Within r2SCAN+rVV10, La-doped tetragonal (P42/nmc) Hf0.25Zr0.75O2 with La on 6.25% of cation sites and compensating vacancies on 1.56% of O sites (fully relaxed Zr23Hf7La2O63 supercell, one special quasi-random structure) is found to have an effective CN of La of 7.2, an average first-shell bond length of La of 2.417 angstrom, an effective CN of Zr of 6.6, an average first-shell bond length of Zr of 2.151 angstrom, an effective CN of Hf of 6.4 and an average first-shell bond length of Hf of 2.132 angstrom.